{"compound": "Ge2ZrNbO6", "space_group": "Amm2", "method": "r²SCAN", "D(E) averaged from about 0.2 eV below to about 0.2 eV above EF [states/eV per atom]": 0.346}